DFT results

Formula; Symmetry; Method; Remark; Formation energy per atom [eV/atom]
tetragonal Cu₂PbO₂; I4₁/amd; TM; -; -0.61
monoclinic LaCN₂I; P2₁/m; DFT (r2SCAN); -; -1.19
rhombohedral ordered AlP₀.₄As₀.₂Sb₀.₄; R3m; MACE-MPA-0 (machine-learned potential); -; -0.35
monoclinic ZnCu₂SiSTe₃; Cm; PET-MAD-S 1.6 (machine-learned potential); -; -0.33
Sr2CdI6; P-31m; PET-OMat-S+D3(BJ) (machine-learned potential); -; -1.62
tetragonal B₂CS; I4̄2d; DFT (r2SCAN); -; -0.26
monoclinic BiLaRb₂Te₂S₂; P2/m; PET-OMAD-S (machine-learned potential); -; -1.10
tetragonal AgPdCaSi₂; I4̄m2; AM05; doubtful: it includes the strain energy of another functional's geometry; -0.56
tetragonal AlZr₂Cd; P4/mmm; DFT-LDA; -; -0.37
monoclinic TaLaSr₂O₆; C2/m; DFT (PBEsol); -; -3.19
monoclinic AgLiCsCl₂I; P2₁; DFT (PBEsol); -; -1.36
tetragonal CuAgSrGe₂; I4̄m2; optPBE-vdW; -; -0.34
tetragonal Al₂Ga₄N₃As₃; P4̄m2; hybrid DFT (HSE06); doubtful: it includes the strain energy of another functional's geometry; -0.34
TaNbCr4C4N2; Imm2; MACE-MPA-0 (machine-learned potential); -; -0.22
tetragonal GaKSe₂; I4̄2d; LAK; -; -1.09
cubic PbOs₂Ti; Fm3̄m; DFT-LDA; -; 0.20